When AgFe2Br6Cl2 (P-1, No. 2) is calculated with r²SCAN+U+rVV10, the effective hole mass along a direction 13° from the a axis is 1.7 m₀, the hole effective mass at 12° from the normal to the ac plane is 4.9 m₀ and the hole effective mass along the c axis is 39 m₀.